Computed values

Calculations on AuScO₂ (P6₃/mmc) (+1% biaxial strain in (0001), no Poisson relaxation) with AM05 yield an electron effective mass of 0.59 m0. Calculations on RbIBr₂ (R3̄m) with TASK yield an electron effective mass of 1.48 m0.